First-principles data

Compound, Space group, Case, Functional, Result
ZnTiN₂, "Pm, monoclinic", -, "the study of doping limits (r2SCAN+rVV10, against HSE06's band edges)", "p-type Fermi level limit above E_v 1.05 eV; depth of the n-type pinning level below the bottom of the conduction band 1.26 eV; lower of the two doping limits, each measured into the gap from its band edge 1.05 eV"
Y₆Hf₁₂Ga₄N₉, "P-1, triclinic", (010) surface, r²SCAN, γ_surf 2.04 J m-2